intermetallic Li2AuSn (2 1 0) surface [F-43m] | DFT-r2SCAN | WF 3.83 eV
intermetallic Zr5Mo (3 1 0) surface [C2/m] | DFT-r2SCAN | WF 3.87 eV